First-principles data

| compound | space group | functional | E_form [eV/atom] |
|---|---|---|---|
| NdTiGe | P4/nmm | DFT-r2SCAN | -0.75 |